DFT results

[SOGGA] monoclinic PtNiCu6 in C2/m, #12, (010) surface plane, 3.6 Å thick film (remark: doubtful): DOS within ~0.2 eV of EF = 0.561 states/eV per atom
[r2SCAN] BaBi5 in Immm: DOS within ~0.2 eV of EF = 0.576 states/eV per atom
[HSE03] CaAu3Zn3, (0001) thin film, approximately 10 Å thick, indexed in the ordered unit cell, with Ba on the outermost Ca sites: DOS within ~0.2 eV of EF = 0.322 states/eV per atom
[HSE06] tetragonal PtNi2CuAl4 in P4mm, #99, (110) surface plane, 6.2 Å thick film (remark: doubtful): DOS within ~0.2 eV of EF = 0.358 states/eV per atom
[HISS] tetragonal CaPd4In2 in I4/mcm, #140, (100) surface plane, 7.9 Å thick film (remark: doubtful): DOS within ~0.2 eV of EF = 0.335 states/eV per atom
[rev-vdW-DF2] TiNiSi2, (100) thin film, approximately 11 Å thick, indexed in the ordered unit cell, with Hf on the outermost Ti sites: DOS within ~0.2 eV of EF = 0.685 states/eV per atom
[r2SCAN] cubic TiTaW2 in F-43m, #216, (110) surface plane, 6.7 Å thick film: DOS within ~0.2 eV of EF = 1.216 states/eV per atom
[PBEsol] Zr2ZnC, (001) thin film, approximately 9 Å thick, indexed in the ordered unit cell, with Li on the outermost Zn sites: DOS within ~0.2 eV of EF = 0.836 states/eV per atom
[vdW-DF2] V2Fe3Si in P63/mmc, (10-10) surface, 12.0 Å film (remark: doubtful): DOS within ~0.2 eV of EF = 1.388 states/eV per atom, DOS spin polarization near EF = -8.04 %, largest on-site spin moment = 2.461 μ_B
[r2SCAN] V3Mo, (100) thin film, thickness ≈ 9 Å, indexed as {100} in the underlying cubic cell: DOS within ~0.2 eV of EF = 1.397 states/eV per atom
[LDA] Ir4CoAl5 in P4/mmm: DOS within ~0.2 eV of EF = 0.249 states/eV per atom, largest on-site spin moment = 0.000 μ_B
[HSE06] orthorhombic WP, (110) surface plane, 7.0 Å thick film: DOS within ~0.2 eV of EF = 0.338 states/eV per atom
[LDA] Ti5CN4 in I4/mmm, (001) surface, 10.6 Å film: DOS within ~0.2 eV of EF = 0.537 states/eV per atom
[rev-vdW-DF2] hexagonal MoRuGe in P-6m2, #187, (11-20) surface plane, 4.2 Å thick film: DOS within ~0.2 eV of EF = 0.876 states/eV per atom
[MGGAC] Heusler MgNi2In in Fm-3m, (110) surface, 6.5 Å film: DOS within ~0.2 eV of EF = 0.631 states/eV per atom
[SCAN+rVV10] monoclinic IrPt2B2 in C2/m, #12, (001) surface plane, 10.8 Å thick film: DOS within ~0.2 eV of EF = 0.347 states/eV per atom
[PBEsol] MgRhIn2 in Cmcm, (001) surface, 4.2 Å film (remark: doubtful): DOS within ~0.2 eV of EF = 0.959 states/eV per atom
[mBEEF] orthorhombic RuRhPtAl3 in Amm2, #38, (010) surface plane, 8.3 Å thick film: DOS within ~0.2 eV of EF = 0.383 states/eV per atom
[HISS] tetragonal Y2InSn2 in P4/mbm, #127, (100) surface plane, 11.6 Å thick film (remark: doubtful): DOS within ~0.2 eV of EF = 0.335 states/eV per atom
[HSEsol+SOC] tetragonal WRu2Si in P4/mmm, #123, (110) surface plane, 6.0 Å thick film: DOS within ~0.2 eV of EF = 0.473 states/eV per atom
[HSE06] orthorhombic Pd2Ni3GeSi3 in Amm2, #38: DOS within ~0.2 eV of EF = 0.250 states/eV per atom
[r2SCAN] tetragonal Zr5Ru in P4/mmm, #123, (110) surface plane, 4.6 Å thick film: DOS within ~0.2 eV of EF = 1.165 states/eV per atom
[PBEsol] tetragonal TiNi2Ga in P4/mmm, #123, (110) surface plane, 6.4 Å thick film (remark: doubtful): DOS within ~0.2 eV of EF = 0.882 states/eV per atom
[optPBE-vdW] rhombohedral LuHCl in R-3m, #166, two-dimensional crystal, layer count 2: DOS within ~0.2 eV of EF = 0.141 states/eV per atom
[HSE12] monoclinic BaPt2GeBi in P21/m, #11, (100) surface plane, 9.5 Å thick film: DOS within ~0.2 eV of EF = 0.351 states/eV per atom
[PBEsol+SOC] rhombohedral CoPtNiAl in R3m, #160: DOS within ~0.2 eV of EF = 1.174 states/eV per atom, largest on-site spin moment = 1.179 μ_B, highest atom-resolved orbital moment mL in absolute value = 0.062 μ_B
[rev-vdW-DF2] monoclinic Pd2SeS3 in P21, #4, (100) surface plane, 11.5 Å thick film: DOS within ~0.2 eV of EF = 0.371 states/eV per atom
[r2SCAN] monoclinic AuIn6Bi2 in P2/m, #10: DOS within ~0.2 eV of EF = 0.407 states/eV per atom
[HSE12s] tetragonal Ba4SrZn5 in P4/mmm, #123, (110) surface plane, 5.6 Å thick film: DOS within ~0.2 eV of EF = 0.916 states/eV per atom
[HISS] ScCoP in Pnma, (010) surface, 9.3 Å film: DOS within ~0.2 eV of EF = 0.235 states/eV per atom
[rMS-RPBEl] orthorhombic NpPt in Cmcm, #63, (010) surface plane, 20.6 Å thick film: DOS within ~0.2 eV of EF = 3.516 states/eV per atom, DOS spin polarization near EF = 83.54 %, largest on-site spin moment = 3.820 μ_B
[HISS] monoclinic Ti2Ru5Al3 in P2/m, #10, (110) surface plane, 8.3 Å thick film: DOS within ~0.2 eV of EF = 0.191 states/eV per atom